Calculated properties

Task: estimate the GGA-PBE result for Zr2CO(110) surface (P4/mmm) (6.9 Å thick film) (remark: doubtful: it includes the strain energy of another functional's geometry).
Answer: surface energy 1.20 J m⁻²

Q: What does GGA-PBE give for CdHgSTe(11-20) surface (P3m1) (4.3 Å thick film) (remark: doubtful: it includes the strain energy of another functional's geometry)?
A: The surface energy is 0.06 J m⁻².

Task: estimate the PW91 result for the (10-10) surface of YSc2N3 (P-3m1) (8.5 Å film) (remark: doubtful: it includes the strain energy of another functional's geometry).
Answer: surface energy 3.14 J m⁻²

Task: estimate the LDA result for thorium oxyselenide(100) surface (P4/nmm) (8.0 Å thick film) (remark: doubtful: it includes the strain energy of another functional's geometry).
Answer: surface energy 1.22 J m⁻²

Q: What does LDA (VWN) give for the (110) surface of zinc-blende GaAs (F-43m) (4.0 Å film) (remark: doubtful: it includes the strain energy of another functional's geometry)?
A: The surface energy is 0.65 J m⁻².
Experiment gives it a surface energy of 0.86 J/m² (zinc-blende, (110) face).

Task: estimate the LDA result for NiCuAl2(110) surface (P4/mmm) (4.1 Å thick film) (remark: doubtful: it includes the strain energy of another functional's geometry).
Answer: surface energy 1.66 J m⁻²

Q: What does PET-OMAD-S (machine-learned potential) give for alpha′-gallium(III) sulfide(010) surface (Cc) (13.1 Å thick film)?
A: The surface energy is 0.48 J m⁻².

Q: What does GGA-PBE give for GaAlPSb(11-20) surface (R3m) (4.1 Å thick film)?
A: The surface energy is 0.42 J m⁻².

Task: estimate the GGA-PBE result for monoclinic zirconia(010) surface (10.4 Å thick film) (remark: doubtful: it includes the strain energy of another functional's geometry).
Answer: surface energy 2.28 J m⁻²
In the lab, ZrO2 (monoclinic, P21/c) shows a mean surface energy of 1.9 J/m² (surface enthalpy, derived from calorimetric data).

Task: estimate the PET-MAD-S 1.6 (machine-learned potential) result for Cs2NF(100) surface (Imm2) (7.4 Å thick film).
Answer: surface energy -0.05 J m⁻²

Task: estimate the PBE+D3(BJ) result for BeHg2Zn(001) surface (P2_1) (12.6 Å thick film) (remark: doubtful: it includes the strain energy of another functional's geometry).
Answer: surface energy 0.86 J m⁻²

Q: What does GGA-PBE give for MgZnO2(100) surface (Pmn2_1) (8.3 Å thick film)?
A: The surface energy is 1.11 J m⁻².

Q: What does PBE+D3 give for In3Al2As4Sb(11-20) surface (R3m) (8.6 Å thick film) (remark: doubtful: it includes the strain energy of another functional's geometry)?
A: The surface energy is 0.60 J m⁻².

Q: What does RPBE give for the (11-20) surface of In4NP2As (R3m) (6.1 Å film) (remark: doubtful: it includes the strain energy of another functional's geometry)?
A: The surface energy is 0.38 J m⁻².

Task: estimate the GGA-PBEsol result for HZO(001) surface (P2_1) (10.5 Å thick film).
Answer: surface energy 2.61 J m⁻²

Task: estimate the GGA-PBE result for CoCu(001) surface (P2/m) (18.2 Å thick film) (remark: doubtful: it includes the strain energy of another functional's geometry).
Answer: surface energy 2.03 J m⁻²